Simulation summary

According to DFT-HSE06, Li2CuNiO4 (C2/c, #15) has a computed band gap of 1.96 eV.
At the DFT-HSE06 level, OsGa2 (Fddd) shows a computed band gap of 1.29 eV.
At the DFT-HSE06 level, Fe2NiPd (P4/mmm) shows a computed band gap of 0.00 eV.
According to DFT-r2SCAN, NaAgGeF6 (P-31c) has a computed band gap of 3.02 eV.
At the r2SCAN+U level, LiLa2CrO6 (P-1, #2) shows a computed band gap of 0.63 eV.
At the DFT-r2SCAN level, Ni2In2Ga (Immm) shows a computed band gap of 0.00 eV.
At the DFT-HSE06 level, Ra2AlAmO5 (P21, #4) shows a computed band gap of 2.60 eV.
At the DFT-HSE06 level, Ca3NpN4 (I4/mmm, #139) shows a computed band gap of 2.68 eV.